DFT results

* Fm-3m Pt(100) on Pnma CaZrO3(010): r²SCAN+rVV10 with HSE06 band edges (remark: this method failed a lab check: a barrier's change between two metals on one substrate) electron barrier 3.10 eV, hole barrier 2.53 eV
* Cu(100)–1L-arsenene interface: r²SCAN+rVV10 with HSE06 band edges (remark: this method failed a lab check: a barrier's change between two contacts, against spectra) electron barrier 0.707 eV, hole barrier 1.40 eV
* cubic MgAg(111) on orthorhombic BaSi2O5(100): r²SCAN+rVV10 with HSE06 band edges (remark: this method failed a lab check: a barrier's change between two metals on one substrate) electron barrier 1.17 eV, hole barrier 5.51 eV
* Pnnm Zr2Se(010) on I41/amd YVO4(100): r²SCAN+rVV10 with HSE06 band edges (remark: this method failed a lab check: a barrier's change between two metals on one substrate) electron barrier 0.257 eV, hole barrier 4.20 eV
* LiYF4(101) with a Nb(110) overlayer: r²SCAN+rVV10 with HSE06 band edges electron barrier 3.19 eV
* hexagonal Ti(0001) on hexagonal BN(0001): r²SCAN+rVV10 with HSE06 band edges (remark: this method failed a lab check: a barrier's change between two metals on one substrate) electron barrier 2.01 eV, hole barrier 3.51 eV
* rhombohedral NiS(02-21) on rhombohedral ZnPtF6(01-12): r²SCAN+rVV10 with HSE06 band edges (remark: this method failed a lab check: a barrier's change between two metals on one substrate) electron barrier 1.34 eV, hole barrier 2.92 eV
* orthorhombic AuSn4(001) on orthorhombic BaAu2P4(011): r²SCAN+rVV10 with HSE06 band edges (remark: this method failed a lab check: a barrier's change between two metals on one substrate) electron barrier 0.472 eV, hole barrier 0.294 eV
* BP(001) with an In overlayer: r²SCAN with HSE06 band edges (remark: this method failed a lab check: a barrier's change between two contacts on one III–V crystal; this method failed a lab check: a barrier's change between two nitrides or other such compounds on Si or Ge) electron barrier 1.06 eV, hole barrier 0.888 eV
* Fm-3m TiN(100) on F-43m ScPdSb(100): r²SCAN+rVV10 with HSE06 band edges (remark: this method failed a lab check: a barrier's change between two metals on one substrate) electron barrier 0.461 eV, hole barrier -0.0606 eV
* monoclinic TaAs2(100) on rhombohedral LaAlO3(11-20): r²SCAN+rVV10 with HSE06 band edges (remark: this method failed a lab check: a barrier's change between two metals on one substrate) electron barrier 1.74 eV, hole barrier 3.50 eV
* Pt(001) on BaO-ended BaZrO3(001) (cubic perovskite structure): r²SCAN+rVV10 with HSE06 band edges electron barrier 2.06 eV
* Fm-3m NbN(100) on I41/amd HfSiO4(110): r²SCAN+rVV10 with HSE06 band edges (remark: this method failed a lab check: a barrier's change between two metals on one substrate) electron barrier 1.70 eV, hole barrier 5.59 eV
* WSi2 on Si(111): r²SCAN with HSE06 band edges electron barrier 0.588 eV, hole barrier 0.531 eV; vs experiment: WSi2 on Si: Schottky barrier for electrons 0.67 eV (n-type Si), Schottky barrier for holes 0.43 eV (p-type)
* InAlAs2(001) with a Ni overlayer: r²SCAN with HSE06 band edges (remark: this method failed a lab check: a barrier's change between two contacts on one III–V crystal; this method failed a lab check: a barrier's change between two nitrides or other such compounds on Si or Ge) electron barrier 0.615 eV, hole barrier 0.745 eV
* Cd2SeTe(001) with a Cd overlayer: r²SCAN with HSE06 band edges (remark: this method failed a lab check: a barrier's change between two contacts on one III–V crystal; this method failed a lab check: a barrier's change between two nitrides or other such compounds on Si or Ge) electron barrier -0.161 eV, hole barrier 1.26 eV